{"formula": "monoclinic hafnia", "sg": "P2₁/c, #14", "case": "complex formed by Ti incorporated on the Hf sublattice and Ba incorporated on the Hf sublattice, charge -1, spin 1/2, about C1 symmetry, nucleus: O with 1 O at 2.04 Å and 3 Hf at 2.11 to 2.23 Å, with the most spin", "xc": "hybrid DFT (HSE06)", "remark": "this charge is never the stable one", "p-projected spin magnetization within the atom's PAW sphere [electrons]": 0.510}
{"formula": "alpha-aluminum oxide", "case": "complex formed by interstitial O and La incorporated on the Al sublattice, charge +2, spin 1, about C1 symmetry, nucleus: O with 3 Al at 1.88 to 2.01 Å and 1 O at 2.10 Å, with the most spin", "xc": "hybrid DFT (HSE06)", "p-projected spin magnetization within the atom's PAW sphere [electrons]": 0.485}